First-principles data

| crystal | space group | theory | mean atomic volume [Å³/atom] |
|---|---|---|---|
| LaNb8O14 | Pbam | r²SCAN | 12.3 |
| Sr$_3$Ba$_2$Sb$_3$ | P6$_3$/mcm | r2SCAN+rVV10 | 39.1 |